Simulation summary

| crystal | space group | system | method | result |
|---|---|---|---|---|
| CuNa2CsO2 | I4/mmm, tetragonal | - | optB88-vdW | CBM effective mass 0.54 m_0 |
| Lu2Si2Se7 | C2/m, monoclinic | - | MACE-MPA-0 (machine-learned potential) | average volume per atom 28.5 Å3/atom |
| BaAg2Ge2 | I4/mmm | - | PBEsol | calculated bandgap energy 0.00 eV |
| HfSeH2 | R-3m, rhombohedral | -3% biaxial (0001) strain at constant perpendicular cell length | HSE06+D3 | calculated bandgap energy 0.95 eV |
| Hg2PbZnSeTe3 | Pmm2, orthorhombic | in the unit cell of ZnCdHg2SeTe3 | rev-vdW-DF2 | calculated bandgap energy 0.00 eV |
| TiSc2SiC | P4/mmm, tetragonal | in the unit cell of Sc2TiGaC | HSE06 | density of states within about 0.2 eV of the Fermi energy 0.539 states/eV per atom |
| Zn2LaMg2 | Fmmm, orthorhombic | - | PBEsol | cell parameter a 6.097 Å; b 6.107 Å; cell length c 11.99 Å; crystallographic density D_x 4.735 g/cm^3; average nearest-neighbor distance ⟨d_NN⟩ 2.762 Å; average distance between Zn and its 5 nearest neighbours 2.722 Å |
| AgCaSeI | R-3m, rhombohedral | - | vdW-DF3-opt1 | harmonic average of the effective mass of holes over crystal directions 0.839 m_0 |
| CaGeIn4S8 | R3m, rhombohedral | - | PBEsol | density of states within about 0.4 eV of the Fermi energy 0.132 states/eV per atom |
| GaAsSiTe | P3m1, trigonal | - | r²SCAN+D3(BJ) | average volume per atom 26.2 Å3/atom |
| Nb2ZrN | P4/nmm, tetragonal | - | PBEsol | lowest zone-center optical phonon frequency (negative if imaginary) 83.93 cm-1 |
| Zn3MgSe4 | R3m, rhombohedral | - | HSE06 | lowest zone-center optical phonon frequency (negative if imaginary) 40.78 cm-1 |